DFT results

With HSE06, we obtain for Mo$_2$CrMn$_3$ [R$\bar{3}$m, rhombohedral] (+1% biaxial strain parallel to (0001)) a D(E) averaged from about 0.2 eV below to about 0.2 eV above E$_F$ of 0.789 states/eV per atom, an energy difference ΔE with respect to the unstrained lattice of -4.276 meV per atom and a half-trace of the in-plane stress tensor (compression negative) of -0.027 GPa.

With mBEEF, we obtain for Pb$_4$SbBiO [I4mm, tetragonal] a D(E) averaged from about 0.2 eV below to about 0.2 eV above E$_F$ of 0.208 states/eV per atom.

With HSE06, we obtain for BaLaZn$_2$Sn$_2$ [P$\bar{3}$m1, trigonal] a D(E) averaged from about 0.2 eV below to about 0.2 eV above E$_F$ of 0.395 states/eV per atom, an isotropic shear modulus μ (Hill approximation) of 33.70 GPa, an isotropic Young's modulus in the Voigt–Reuss–Hill (VRH) scheme of 81.97 GPa, an elastic stiffness c11 of 110.0 GPa, an elastic stiffness c12 of 19.85 GPa and an elastic stiffness c13 of 29.96 GPa.

With r2SCAN, we obtain for ZrNbC [P$\bar{6}$2m, hexagonal] (same cell size and shape as ZrWC) a D(E) averaged from about 0.2 eV below to about 0.2 eV above E$_F$ of 0.755 states/eV per atom.